the aqueous cleavage of the Ge-Sn bond of GeH2(OH)-SnH3 (a cluster model of GeSn) by water (3 further explicit waters, in pure water, direct path with no adduct) was studied in LC-ωPBE-D3(BJ)/SMD//B3LYP-D4 (remark: this method missed its lab check), where its ΔG(separated reactants → reactant complex) at 25 °C equals 14.9 kJ/mol, its ΔG‡ of the first step (concerted Ge–O formation and Ge–Sn cleavage) measured from the separated reactants at 25 °C equals 132.6 kJ/mol, its G(intermediate) − G(separated reactants) at 25 °C (bond broken, new group on the center) equals 125.4 kJ/mol, its G(TS2) − G(separated reactants) for H transfer at 25 °C equals 124.6 kJ/mol and its Gibbs free energy of the product complex relative to the separated reactants at 25 °C equals 24.1 kJ/mol.

Ge-H bond scission by H$_{3}$PO$_{4}$ in GeH(GeH$_{3}$)$_{2}$-H (a Ge model cluster) in water (3 further explicit waters, etchant at 1 mol/L, direct path with no adduct) was studied in ωB97M-V/SMD//B3LYP-D4 (remark: this method missed its lab check), where its ΔG(separated reactants → reactant complex) at 25 °C equals 30.6 kJ/mol, its relative Gibbs free energy of the TS for Ge–O formation, Ge–H cleavage and 3 H transfers at 25 °C (separated reactants = 0) equals 150.6 kJ/mol and its Gibbs free energy of the product complex relative to the separated reactants at 25 °C equals 13.0 kJ/mol.

the Ga–O bond-breaking reaction between the Ga silicate model cluster [Ga(OH)$_{3}$-OSi(OH)$_{3}$]⁻ and OH⁻ in aqueous medium (3 further explicit waters, etchant at 1 mol/L, hydrolysis) was studied in LC-ωPBE-D3(BJ)/SMD//B3LYP-D4 (remark: this method missed its lab check; continuum solvation is poor at so high a charge; includes the metal's uptake of water; the metal may hold too few waters; forms with a further bridge, which can be much lower, were left out), where its ΔG(separated reactants → reactant complex) at 25 °C equals 0.9 kJ/mol, its Gibbs free energy of activation for Ga–O bond cleavage at 25 °C relative to the separated reactants equals 41.2 kJ/mol and its Gibbs free energy of the product complex relative to the separated reactants at 25 °C equals 20.9 kJ/mol.

the wet-etch step in which aqueous F⁻ breaks the Sc-N bond of the ScN cluster model Sc(OH)$_{2}$(H$_{2}$O)-NHSc(OH)$_{2}$(H$_{2}$O) (3 further explicit waters, etchant at 1 mol/L, a path on which the metal first binds the new group) was studied in PBE0-D3(BJ)/SMD//B3LYP-D4 (remark: this method missed its lab check; includes the metal's uptake of water; the metal may hold too few waters; forms with a further bridge, which can be much lower, were left out), where its ΔG(separated reactants → reactant complex) at 25 °C equals -21.7 kJ/mol, its Gibbs energy of activation Δ‡G for TS1 measured from the isolated reactants (formation of the Sc-F bond, 25 °C) equals -0.3 kJ/mol, its ΔG(INT) relative to isolated reactants (bond unbroken, new metal-bound group other than H₂O, T = 25 °C) equals -57.3 kJ/mol, its ΔG(TS2, Sc–N cleavage + H transfer) vs. separated reactants at 25 °C equals -17.9 kJ/mol and its Gibbs free energy of the product complex relative to the separated reactants at 25 °C equals -97.3 kJ/mol.